Calculated properties

compound & symmetry & case & functional & remark & ΔH$_f$ [eV atom⁻¹] & experimental value \\
\hline
Co$_3$Ni$_3$Sn$_4$S$_4$ & Cm & - & LDA & doubtful: it includes the strain energy of another functional's geometry & -0.52 & - \\
SnGeSeTe & Pm & two-dimensional crystal, 1 layer thick & LDA & - & -0.11 & - \\
LaOI & P4/nmm & two-dimensional crystal, 1 layer thick & r²SCAN+D3(BJ) & - & -3.22 & - \\
SnSi5C6 & Cm & - & PBE+D3(BJ) & doubtful: it includes the strain energy of another functional's geometry & -0.03 & - \\
ordered Si$_{0.5}$Ge$_{0.5}$O$_2$ & P2$_1$/c & - & PBE & - & -1.82 & - \\
zircon (ZrSiO$_4$) & - & - & PBE & doubtful: it includes the strain energy of another functional's geometry & -3.10 & formation enthalpy = -2023.8 kJ/mol, or -3.4959 eV/atom (zircon, 298 K) \\
TiPtSi$_2$ & Pmn2$_1$ & - & PBE & - & -0.57 & - \\
Heusler VFe$_2$Al & - & - & PET-OMat-S (machine-learned potential) & - & -0.43 & - \\
ordered Mg$_{0.25}$Cd$_{0.75}$O & Pm$\bar{3}$m & - & PBE+D4 & doubtful: it includes the strain energy of another functional's geometry & -1.44 & - \\
Cd$_3$Hg$_2$Se$_2$Te$_3$ & R3m & - & PBEsol & - & -0.32 & - \\
Al5InGa2P2As6 & Pm & - & RPBE+D3 & doubtful: it includes the strain energy of another functional's geometry & -0.45 & - \\
KNa2N9 & C2/m & - & LDA & doubtful: it includes the strain energy of another functional's geometry & -0.33 & - \\
GeO$_2$ & P6$_3$/mmc & - & SCAN & doubtful: it includes the strain energy of another functional's geometry & -1.58 & GeO2 (phase not stated): formation enthalpy = -580 kJ/mol, or -2.004 eV/atom (298 K) \\
Zn$_6$P$_3$IBr$_2$ & P31m & - & PBEsol & - & -0.37 & - \\
HfZrS4 & P2/m & sheet, 1 layer & LDA & doubtful: it includes the strain energy of another functional's geometry & -1.64 & - \\
Li$_2$AuGa & F$\bar{4}$3m & - & r2SCAN & doubtful: it includes the strain energy of another functional's geometry & -0.53 & - \\